PBEsol run on Σ57 [1-10](774) symmetric tilt GB in body-centered cubic molybdenum (remark: the same calculation in r2SCAN missed its lab check) finished: specific grain boundary energy = 2.136 J m-2
RPBE run on (221) twin boundary of MnP-structured NiSi (remark: not checked against measurements; a lower structure may exist) finished: specific grain boundary energy = 0.964 J m-2
r2SCAN run on the asymmetric 33.6° grain boundary (-2 -13 5)/(-3 -3 2) (Σ33) in CsCl-type NiAl (remark: not checked against measurements) finished: interfacial energy of the grain boundary = 1.29 J m-2
r2SCAN run on Σ13 (320)[001] symmetric tilt grain boundary in β-Sn (remark: this method missed its lab check; r2SCAN puts another bulk phase lower; may depend on the cell's size) finished: specific grain boundary energy = 0.298 J m-2, excess volume normalized by grain boundary area = 0.08 Å
RPBE run on (32-52) twin interface in WC with the WC-type structure (remark: not checked against measurements) finished: specific grain boundary energy = 3.370 J m-2
PBEsol run on Σ5 (430)/(100)[001] asymmetric tilt grain boundary in diamond-cubic Ge (remark: not checked against measurements) finished: specific grain boundary energy = 0.278 J m-2
r2SCAN run on the asymmetric 27.8° grain boundary (2 -8 7)/(-10 4 1) (Σ13) in fluorite CoSi2 (remark: not checked against measurements; a lower structure may exist) finished: interfacial energy of the grain boundary = 1.4 J m-2
r2SCAN run on Σ77 (645)[11-2] symmetric tilt grain boundary in bcc W (remark: this method missed its lab check) finished: interfacial energy of the grain boundary = 2.717 J m-2, area-normalised excess volume = 0.28 Å
r2SCAN run on Σ41 (910)[001] symmetric tilt grain boundary in fcc Al (remark: this method missed its lab check) finished: interfacial energy of the grain boundary = 0.576 J m-2, area-normalised excess volume = 0.29 Å
RPBE run on Σ29 (520)[001] symmetric tilt grain boundary in rock-salt TiN (remark: not checked against measurements) finished: specific grain boundary energy = 1.626 J m-2
HSE06 run on Σ25 (534)[11-2] symmetric tilt grain boundary in diamond-cubic Si (remark: not checked against measurements) finished: specific grain boundary energy = 0.841 J m-2
PBEsol run on Σ29 (520)[001] symmetric tilt grain boundary in CsCl-type RhAl (remark: not checked against measurements) finished: specific grain boundary energy = 1.604 J m-2
PBEsol run on the (1 0 11)[010] symmetric tilt grain boundary in C11b MoSi2 (remark: not checked against measurements) finished: specific grain boundary energy = 2.238 J m-2
RPBE run on Σ13(510) symmetric tilt grain boundary about the [001] axis in fcc gold (remark: the same calculation in r2SCAN missed its lab check) finished: specific grain boundary energy = 0.342 J m-2
RPBE run on asymmetric 48.2° grain boundary (5 -7 1)/(-1 -1 1) (Σ15) in L12 Al3Lu (remark: not checked against measurements) finished: interfacial energy of the grain boundary = 0.75 J m-2
r2SCAN run on (11-24)[1-100] symmetric tilt grain boundary in AlB2-type TiB2 (remark: not checked against measurements; a lower structure may exist) finished: interfacial energy of the grain boundary = 3.534 J m-2, area-normalised excess volume = 0.43 Å
r2SCAN run on Σ51 (117)[1-10] symmetric tilt grain boundary in fcc Ir (remark: this method missed its lab check) finished: interfacial energy of the grain boundary = 1.728 J m-2, area-normalised excess volume = 0.33 Å
r2SCAN run on Σ3 asymmetric tilt grain boundary in face-centred cubic silver that joins an (11-1) plane to an (-1-15) plane about the [1-10] tilt axis (remark: this method missed its lab check; a lower structure may exist; may depend on the cell's size; the boundary is a wide layer) finished: interfacial energy of the grain boundary = 0.433 J m-2, area-normalised excess volume = 0.14 Å
RPBE run on Σ49 (853)[-111] symmetric tilt grain boundary in bcc Ta (remark: the same calculation in r2SCAN missed its lab check) finished: specific grain boundary energy = 1.036 J m-2
RPBE run on the (32-52) twin boundary in hcp Hf (remark: the same calculation in r2SCAN missed its lab check; a lower structure may exist; may depend on the cell's size; the boundary is a wide layer) finished: specific grain boundary energy = 0.859 J m-2
PBEsol run on (123) twin boundary of C54-type TiSi2, in the a<b<c setting (remark: not checked against measurements; a lower structure may exist) finished: specific grain boundary energy = 1.654 J m-2
PBEsol run on asymmetric 40.5° grain boundary (5 -14 3)/(-5 -13 6) (Σ23) in fcc Rh (remark: not checked against measurements) finished: interfacial energy of the grain boundary = 1.87 J m-2
PBEsol run on the (33-65)[1-100] symmetric tilt grain boundary in hcp Ru (remark: the same calculation in r2SCAN missed its lab check) finished: specific grain boundary energy = 2.010 J m-2
RPBE run on asymmetric 44.4° grain boundary (1 -11 5)/(-1 -1 1) (Σ21) in CsCl-type IrAl (remark: not checked against measurements) finished: interfacial energy of the grain boundary = 1.31 J m-2